First-principles data

- Au [Fm-3m], self-supporting film (orientation (100), thickness 0.62 nm), 3 monolayers: DFT-r2SCAN density of states at the Fermi level 0.295 states/(eV atom)
- isolated neutral K–Sc diatomic system, lowest-lying state found, measured from the free-atom dissociation limit: scalar-relativistic LDA (remark: not checked against measurements) interaction energy (0.2 Å apart) 7739.0 eV, interaction energy (0.25 Å apart) 4967.2 eV, interaction energy (0.3 Å apart) 3276.7 eV, interaction energy (0.35 Å apart) 2244.3 eV, interaction energy (0.4 Å apart) 1593.5 eV, interaction energy (0.45 Å apart) 1161.7 eV